Calculated properties

compound & space group & theory & result \\
\hline
Zr$_2$Nb$_2$Ru & I4/mmm & r2SCAN & nearest neighbours (Nb–Nb) 2.77 Å; nearest neighbours (Zr–Ru) 2.84 Å \\
CrPd$_4$Cu & P4/mmm & r2SCAN & nearest neighbours (Pd–Cu) 2.61 Å; nearest neighbours (Cr–Pd) 2.68 Å \\
NbGe$_2$ & Fddd & r2SCAN & nearest neighbours (Ge–Ge) 2.60 Å; nearest neighbours (Nb–Ge) 2.67 Å \\
CrFeCoAl & F-43m & r2SCAN & nearest neighbours (Cr–Co) 2.49 Å; nearest neighbours (Cr–Fe) 2.49 Å; nearest neighbours (Fe–Al) 2.49 Å \\